Calculated properties

WTe2, freestanding sheet by DFT-r2SCAN => VBM depth below vacuum 4.82 eV
SiPS3, sheet by DFT-PBE => VBM depth below vacuum 5.47 eV
NbReS4, freestanding sheet by DFT-PBE => VBM depth below vacuum 5.73 eV
SnS2, freestanding sheet by PW91 => VBM depth below vacuum 6.87 eV
GeBi2Se2Te2, sheet by DFT-r2SCAN (remark: doubtful) => VBM depth below vacuum 6.03 eV
ZnSnS2, freestanding sheet by PBE+SOC (remark: doubtful) => VBM depth below vacuum 6.02 eV
PtSe2, freestanding sheet by DFT-PBE => VBM depth below vacuum 5.72 eV
GeBi2Te4, freestanding sheet by MS2 (remark: doubtful) => VBM depth below vacuum 4.76 eV
SbAlSe2Te, freestanding sheet by DFT-PBEsol (remark: doubtful) => VBM depth below vacuum 4.87 eV
GeSSe, freestanding sheet, uniaxial strain of +1.2% in the sheet plane, transverse to the shortest primitive vector by DFT-r2SCAN (remark: doubtful) => VBM depth below vacuum 5.97 eV
TlI, sheet, +3% biaxial strain in its plane by rev-vdW-DF2 => VBM depth below vacuum 5.59 eV
CdI2, sheet by DFT-PBEsol => VBM depth below vacuum 6.29 eV
In2SeS, sheet by DFT-PBE (remark: doubtful) => VBM depth below vacuum 6.01 eV
BiPTa2O4S4, freestanding sheet by LAK (remark: doubtful) => VBM depth below vacuum 6.57 eV
As2Se3, freestanding sheet, uniaxial strain ε_xx = -1.2%, x ∥ shortest lattice vector by DFT (LDA) => VBM depth below vacuum 5.20 eV
Bi2SeTe2, sheet, -1% uniaxial strain in its plane, at right angles to a shortest lattice vector by HSE06@PBE (remark: doubtful: the k-points may have missed a band edge, or a crossing of bands) => VBM depth below vacuum 6.17 eV
ordered In0.75Ga0.25Se0.75S0.25, freestanding sheet, isotropic in-plane strain of +1.5% by DFT-PBEsol => VBM depth below vacuum 5.97 eV
WS2, sheet by DFT-HSE06 => VBM depth below vacuum 6.05 eV
GaS, freestanding sheet, uniaxial strain of +3% in the sheet plane, transverse to the shortest primitive vector by PBE0@PBE => VBM depth below vacuum 7.08 eV
ScGe2SbSe5, freestanding sheet, isotropic in-plane strain of -3% by DFT-HSE06 (remark: doubtful) => VBM depth below vacuum 4.49 eV
Sb2SeTe2, freestanding sheet, isotropic in-plane strain of +1.2% by DFT-PBE => VBM depth below vacuum 5.10 eV
TiHf2S6, freestanding sheet by DFT-HSE06 => VBM depth below vacuum 6.62 eV
HfSSe, freestanding sheet by DFT-HSE06 (remark: doubtful) => VBM depth below vacuum 6.17 eV
Sb3InSe2Te4, sheet, +1.5% uniaxial strain in its plane, at right angles to a shortest lattice vector, other dimensions held by DFT (LDA) (remark: doubtful) => VBM depth below vacuum 5.25 eV